Simulation summary

When a neutral strontium monovacancy in SrCuMnSe3 (P2_1/m) (24-site supercell) is calculated with r2SCAN+rVV10, the density of states within about 0.4 eV of the Fermi level is 0.447 states/eV per atom, the spin polarisation near the Fermi level is 70.25 %, the net spin moment of the cell is 14.26 μB and the largest spin moment on one atom is 4.092 μB. When a zirconium dopant on a hafnium site (site 1 of 3) in Hf6TiN7 (I4/mmm) (Zr doping level: 16.7%) is calculated with r2SCAN, the density of states within about 0.4 eV of the Fermi level is 0.329 states/eV per atom. We ran r2SCAN on Hg substituting for Au (next to 7 Au and 3 In) in Au7In3 (P-3c1) (1 in 42) and found that its density of states within about 0.4 eV of the Fermi level is 0.241 states/eV per atom. When a magnesium dopant on an indium site in InSnSb2 (R-3m) (1/7 substitution) is calculated with HSE06, the density of states within about 0.4 eV of the Fermi level is 0.467 states/eV per atom. We ran r2SCAN on TaNb3W3Mo (R3m) and found that its density of states within about 0.4 eV of the Fermi level is 0.716 states/eV per atom. When a neutral zinc monovacancy (site 1 of 3) in La2Zn4InGa3 (P-4m2) (30-site supercell) is calculated with PBEsol, the density of states within about 0.4 eV of the Fermi level is 0.360 states/eV per atom. We ran N12 on neutral boron in an interstitial position in MgGa5 (C2/m) (36-site supercell) and found that its density of states within about 0.4 eV of the Fermi level is 0.369 states/eV per atom. When Mg2AgPd3Al4 (P1) is calculated with SOGGA, the density of states within about 0.4 eV of the Fermi level is 0.322 states/eV per atom and the energy of mixing from MgAg2Al2 and MgPd2Al2 in the C2/m structure is -8.202 meV/atom. When a bismuth dopant on a molybdenum site (site 3 of 3) in TaMo3Se8 (Pm) (1/6 substitution) is calculated with PBEsol, the density of states within about 0.4 eV of the Fermi level is 0.401 states/eV per atom. We ran rVV10 on W3VS4Te4 (P3m1) (remark: doubtful) and found that its density of states within about 0.4 eV of the Fermi level is 0.256 states/eV per atom. When Mo substituting for Hf (next to 6 N) in Hf2Nb2CN3 (P4/mmm) (1 in 8) is calculated with HSE06, the density of states within about 0.4 eV of the Fermi level is 0.279 states/eV per atom. We ran r2SCAN+D3(BJ) on an indium dopant on a magnesium site in CaMgCu (Pbcm) (1/8 substitution) and found that its density of states within about 0.4 eV of the Fermi level is 0.476 states/eV per atom.